With HSE06 hybrid DFT, we obtain for Mn replacing Al in wurtzite AlN (charge +2, spin 1, about C3v symmetry, nucleus: Al with 4 N at 1.89 Å, 5.02 Å from the atom with the most spin) (remark: the isotropic part lacks core polarization) an isotropic ²⁷Al hyperfine coupling a of -0.64 MHz and an axial ²⁷Al hyperfine coupling b (A∥ = a + 2b) of 0.15 MHz.

Calculations on Mg on Al's site next to Mg on Al's site in α-Al2O3 (space group R-3c) (charge 0, spin 1, about Ci symmetry, nucleus: Al with 6 O at 1.83 to 2.01 Å, 1.84 Å from the atom with the most spin, mean of 2 alike) with PBEsol on HSE06 geometries (remark: the isotropic part lacks core polarization) yield an isotropic ²⁷Al hyperfine coupling a of -9.04 MHz and an axial ²⁷Al hyperfine coupling b (A∥ = a + 2b) of 0.31 MHz.